First-principles data

HSE06 hybrid DFT predicts that the Ca–Si complex (Ca(Al)–Si(Al)) in α-Al2O3 (in its lowest form at each charge) (remark: not checked against measurements) has a change in defect formation energy at -1.5% volumetric strain under hydrostatic deformation, charge state 0 of 210 meV, a change in defect formation energy at +1.5% volumetric strain under hydrostatic deformation, charge state 0 of -207 meV, a strain-induced shift in formation energy under -2% in-plane biaxial strain on (001), charge state q = 0 of 568 meV, a strain-induced shift in formation energy under +2% in-plane biaxial strain on (001), charge state q = 0 of -551 meV, a change in defect formation energy at -1% strain under uniaxial stress along [100] for charge state 0, most favorable orientation of 96 meV and a change in defect formation energy at +1% strain under uniaxial stress along [100] for charge state 0, most favorable orientation of -100 meV.

r2SCAN on r2SCAN+rVV10 geometries gives a C atom (bonded to H, 2 C and Mg) of adsorbed MgCp2 (with a ligand detached from its metal) on pristine (0001) facet of β-phase Si3N4 (coverage 0.67 per nm²) (remark: the surface is metastable, as it has a lower form; partly dissociated, with a bond stretched by over 18%; at best metastable, as a reacted form is lower) a Bader atomic charge q(C) in the electronic ground state of -0.13 e.

ωB97M-V//ωB97X-D3(BJ) gives the gas-phase ligand exchange Ir(hfac)(CO)2 + Si2H6 → IrH(CO)2 + CF3C(O)CHC(CF3)OSiH2SiH3 (hfac: hexafluoroacetylacetonate) (remark: not checked against measurements; DFT didn't confirm the whole path; part of the path wasn't followed, so the barrier may be higher) a H(TS) − ΣH(isolated starting reactants) at 298 K for step 1 of 2 on the singlet path of 51.4 kJ/mol.

r2SCAN+rVV10 predicts that the band of the antisymmetric O-C stretch of CH bonded to two O (mixed with the bend of CH bonded to two O; one mode per cell) at the reacting site after the step O-Ru(C5H5)* + HCOOH → O-Ru(O2CH)* + CpH (earlier: RuCp2 binds at O-H and loses Cp as CpH) on α-cristobalite SiO2(101) with 4.9 single silanols per nm² (1.6 nm² cell) (remark: such values missed their lab check in r2SCAN+rVV10; the product may have lower forms) has a harmonic normal-mode frequency of 1540 cm⁻¹ and a ν̃_harm with H replaced by ²H of 1515 cm⁻¹.

r2SCAN meta-GGA predicts that an O atom (bonded to 1 In and 3 Ga; 3.43 Å from the defect) at an O vacancy (charge +2; the missing O was bonded to 2 In and 1 Ga; nearest metals Ga at 2.1 Å, In at 2.2 Å, In at 2.4 Å, Ga at 2.9 Å and Ga at 3.4 Å) in amorphous In-Ga oxide (In:Ga = 1:2) (remark: such values missed their lab check; a learned potential made the glass; the sign means little, as η is near 1) has a ¹⁷O quadrupolar coupling constant C_Q of -2.27 MHz and an EFG tensor asymmetry of 0.96.

r2SCAN+rVV10 gives the ligand transfer F* + In(CH3)3 → CH3* + InF(CH3)2, which hands CH3 to a top Hf atom (originally bonded to 6 F) on HfF4(100) surface (1.52 nm² cell) (remark: not checked against measurements) an initial-state adsorption energy E_ads (negative values indicate binding) of -1.16 eV, an overall reaction energy, separated reactants to separated products of 0.97 eV, an energy change from the separated reactants to the products as adsorbed, desorption not included of -1.18 eV and an E_des of the gaseous product of 2.15 eV.

optB88-vdW//rev-vdW-DF2 gives the reaction N2H4* → 2 NH2* on Ir(111) precovered with 1.9 hfac per nm² (1.61 nm² cell, hfac: hexafluoroacetylacetonate) (remark: not checked against measurements; the layer rearranges into a higher form than its reference, and a lower one may exist) a reaction energy for separately adsorbed reactants and products of -0.65 eV.

DD-r2SCAN gives the Sc–vacancy complex (Sc(Si)–V(Si)) in 4H-CSi (on the quasi-cubic site of Si and the quasi-cubic site of Si, net spin 2 μB at charge -1 and 3 μB at charge -2, in a metastable form at charge -2) (remark: the same atoms are lower as another defect; the spin is unsure; a lower electronic state was found; the pair isn't bound at some charges; such values missed their lab check) a ΔE_rel at q = -1, initial geometry q = -2 of 0.27 eV and a ΔE_rel at q = -2, initial geometry q = -1 of 1.97 eV.